wurtzite MgSe (space group P63mc), (11-20) surface, 6.3 Å film
functional: HSE06@PBE
E<sub>vac</sub> − E<sub>CBM</sub>: 2.96 eV